Simulation summary

At the DFT (r2SCAN) level, an O atom (bonded to 3 In at 2.07 to 2.10 Å) in amorphous InGaZnO4 cooled from the melt at 270 K/ps (quenched structure 5, no defects) (remark: such values missed their lab check; a learned potential made the glass) shows a quadrupole coupling C_Q of ¹⁷O of 4.82 MHz and a field-gradient asymmetry η of 0.28.